Computed values

crystal	symmetry	functional	remark	energy of mixing from CaAgP and CaAgAs in the P-62m structure [meV/atom]
Ca3Ag3AsP2	P-62c, hexagonal	DFT (PBE)	doubtful: it includes the strain energy of another functional's geometry	4.856